When a C atom (bonded to 3 H and N; one of 8 alike) of intact adsorbed Hf(NMe2)4 on adsorbate-free (100) surface of Si₀.₅Ge₀.₅ with p(2×2)-ordered tilted dimers (adsorbate coverage of 0.82 per nm²) is calculated with r2SCAN ΔSCF on r2SCAN+rVV10 geometries (remark: its lab check passed, but had no case like this; one random arrangement of the alloy; a bond of the surface opens), the C 1s core-level binding energy (CLBE, from the surface's pre-adsorption vacuum level, aligned to one measured peak) is 290.90 eV.

When a C atom (bonded to 2 O and C) of intact adsorbed acetic acid on uncovered (100) face of copper (adsorbate coverage of 0.99 per nm²) is calculated with RPBE ΔSCF on r2SCAN+rVV10 geometries, the C 1s core-level binding energy relative to E_F (calibrated against one experimental peak) is 287.60 eV.

When a C atom (in CH3F4W; bonded to 3 H and W) of the adsorbed product of the step O-WF5* + AlMe3 → O-WMeF4* + AlMe2F (earlier: WF6 binds at O-H and loses F as HF) on hydroxylated α-cristobalite SiO₂(101) (single silanols, 4.9 OH/nm²) (adsorbate coverage of 0.61 per nm²) is calculated with r2SCAN ΔSCF on r2SCAN+rVV10 geometries (remark: its lab check passed, but had no case like this; the product may have lower forms), the C 1s core-level binding energy (CLBE, from the surface's pre-adsorption vacuum level, aligned to one measured peak) is 289.87 eV.

When a C atom (bonded to O and 3 C) of intact adsorbed tBuOH on uncovered (111) face of rhodium (adsorbate coverage of 1.01 per nm²) is calculated with RPBE ΔSCF on r2SCAN+rVV10 geometries (remark: its lab check passed, but had no case like this), the C 1s core-level binding energy relative to E_F (calibrated against one experimental peak) is 286.64 eV.